{"compound": "Sn5Si3", "space_group": "P-4m2, no. 115", "method": "r²SCAN", "N(E) within ~0.2 eV of EF [states/eV per atom]": 0.079}
{"compound": "Mo", "space_group": "P6/mmm", "method": "r²SCAN", "N(E) within ~0.2 eV of EF [states/eV per atom]": 1.286, "average Fermi velocity [10⁵ m/s]": 4.238}
{"compound": "Sc2Ni3MnGe4", "space_group": "P-4m2, no. 115", "system": "at the lattice parameters of Y2Ni3MnGe4", "method": "GGA-PBEsol", "N(E) within ~0.2 eV of EF [states/eV per atom]": 0.621, "spin polarization near EF [%]": 9.85, "largest atomic spin magnetic moment [Bohr magnetons]": 2.637}
{"compound": "Pb2MgZnSe4", "space_group": "Pmmm", "method": "r2SCAN+rVV10", "N(E) within ~0.2 eV of EF [states/eV per atom]": 0.131}